[harmonic transition-state theory on RPBE//rev-vdW-DF2] the reaction RuCp2* → Ru(Cp)* + (Cp)* on Al-terminated RuAl(100) precovered with 3.1 CH3CH(CH2)CH3 per nm², 1.61 nm² cell (remark: DFT didn't follow the whole path; may be too fast, as any rise to the separated fragments isn't counted; the reactant is unbound in this method, so this means little): log10 k_fwd (s⁻¹) at 200 °C = -22.1, log10 k_fwd (s⁻¹) at 300 °C = -16.0, log10 k_fwd (s⁻¹) at 400 °C = -11.7